Simulation summary

## Ag2Sb (Fm-3m, cubic)
BEEF-vdW results
average DOS within approximately ±0.2 eV of the Fermi level: 0.423 states/eV per atom
⟨vF⟩: 8.194 10⁵ m/s

## CuAsTe (Pmn21, orthorhombic)
PBEsol results
average DOS within approximately ±0.2 eV of the Fermi level: 0.400 states/eV per atom
polycrystalline shear modulus in the Voigt-Reuss-Hill approximation: 23.09 GPa
Young's modulus (Voigt–Reuss–Hill average): 63.15 GPa
direction-averaged Drude plasma frequency: 4.447 eV
ρ0λ averaged over transport directions: 16.59 10⁻¹⁶ Ω m²
Hill-averaged Poisson ratio: 0.368

## RuCo2GeSi2 (P4mm)
LDA+SOC results
average DOS within approximately ±0.2 eV of the Fermi level: 0.740 states/eV per atom
largest on-site spin moment: 0.357 μB
maximum absolute local orbital moment: 0.014 μB

## TaW5 (Cmmm, orthorhombic), under uniaxial strain of -2.4% in the [001] direction
r2SCAN results
average DOS within approximately ±0.2 eV of the Fermi level: 0.333 states/eV per atom
strain energy: 10.47 meV atom⁻¹
uniaxial stress (tension positive): -8.748 GPa

## Cu3PtGa4 (P4/mmm, tetragonal), constrained to the Ir3PtGa4 lattice
r2SCAN+SOC results
average DOS within approximately ±0.2 eV of the Fermi level: 0.323 states/eV per atom

## ordered Ge0.5Si1.5C3 (Cm, monoclinic)
rMS-RPBEl results
average DOS within approximately ±0.2 eV of the Fermi level: 0.152 states/eV per atom

## WCu2 (P6/mmm), on the lattice of TiCu2
r2SCAN results
average DOS within approximately ±0.2 eV of the Fermi level: 0.907 states/eV per atom
ab-plane unscreened plasma frequency: 4.108 eV
ρ0λ averaged over transport directions: 8.486 10⁻¹⁶ Ω m²
in-plane ρλ product: 10.30 10⁻¹⁶ Ω m²
product of resistivity and electron mean free path along the c direction: 6.278 10⁻¹⁶ Ω m²

## Hf3CN2 (P-3m1, trigonal)
mBEEF results
average DOS within approximately ±0.2 eV of the Fermi level: 0.262 states/eV per atom

## NaLiAgBi (F-43m)
HSE06 results
average DOS within approximately ±0.2 eV of the Fermi level: 0.009 states/eV per atom

## V5Os (Cmmm, orthorhombic)
TPSS results
average DOS within approximately ±0.2 eV of the Fermi level: 1.006 states/eV per atom

## YV2Al4 (I4/mmm, tetragonal), constrained to the YNb2Al4 lattice
TPSS results
average DOS within approximately ±0.2 eV of the Fermi level: 0.627 states/eV per atom

## PtAu2 (C2/m, monoclinic)
LDA results
average DOS within approximately ±0.2 eV of the Fermi level: 0.534 states/eV per atom

## LaCoIn5 (P4/mmm)
vdW-DF-C09 results
average DOS within approximately ±0.2 eV of the Fermi level: 0.404 states/eV per atom

## PtCoO2 (R-3m, rhombohedral), pressurized to 10 GPa
r2SCAN results
average DOS within approximately ±0.2 eV of the Fermi level: 0.125 states/eV per atom

## cubic perovskite BaNbO3 (Pm-3m, cubic), pressurized to 5 GPa
HSEsol results
average DOS within approximately ±0.2 eV of the Fermi level: 0.170 states/eV per atom

## CoBiTe (Pmn21, orthorhombic)
mBEEF results
average DOS within approximately ±0.2 eV of the Fermi level: 0.374 states/eV per atom

## Y3PdAg2 (P-3m1, trigonal), constrained to the Y3PdZn2 lattice
LDA results
average DOS within approximately ±0.2 eV of the Fermi level: 0.665 states/eV per atom

## ordered Mg3Ga0.5Al0.5 (Amm2, orthorhombic)
LDA results
remark: doubtful
average DOS within approximately ±0.2 eV of the Fermi level: 0.451 states/eV per atom

## dicobalt nitride (Pnnm, orthorhombic), shear strain of +1.8% between the [010] and [100] directions
LDA results
average DOS within approximately ±0.2 eV of the Fermi level: 0.863 states/eV per atom

## ordered Hf1.5Ti0.5CN (P4/mmm, tetragonal)
PBEsol results
average DOS within approximately ±0.2 eV of the Fermi level: 0.256 states/eV per atom
polycrystalline shear modulus in the Voigt-Reuss-Hill approximation: 195.9 GPa
Young's modulus (Voigt–Reuss–Hill average): 472.1 GPa
elastic stiffness coefficient c11: 527.9 GPa
elastic stiffness coefficient c12: 172.2 GPa
elastic stiffness coefficient c13: 112.0 GPa

## MoAl (Pmma, orthorhombic)
r2SCAN results
average DOS within approximately ±0.2 eV of the Fermi level: 0.556 states/eV per atom
⟨vF⟩: 5.143 10⁵ m/s

## VRuIrGa (F-43m, cubic)
LDA results
average DOS within approximately ±0.2 eV of the Fermi level: 1.124 states/eV per atom
⟨vF⟩: 1.704 10⁵ m/s
near-EF spin polarization: 58.61 %
largest on-site spin moment: 0.691 μB

## D022 TiAl3 (I4/mmm)
PBEsol results
average DOS within approximately ±0.2 eV of the Fermi level: 0.440 states/eV per atom
⟨vF⟩: 4.593 10⁵ m/s
polycrystalline shear modulus in the Voigt-Reuss-Hill approximation: 92.08 GPa
Young's modulus (Voigt–Reuss–Hill average): 216.6 GPa
elastic stiffness coefficient c11: 201.7 GPa
elastic stiffness coefficient c12: 89.20 GPa
experiment: shear modulus = 93 GPa (tI8, polycrystal, average of single-crystal constants), Young's modulus = 220 GPa (nanoindentation), C11 = 217.7 GPa (tetragonal, single crystal), C12 = 57.7 GPa (tetragonal, single crystal)

## L12 Ni3In
WC results
average DOS within approximately ±0.2 eV of the Fermi level: 1.060 states/eV per atom
⟨vF⟩: 2.258 10⁵ m/s
near-EF spin polarization: -45.11 %
largest on-site spin moment: 0.239 μB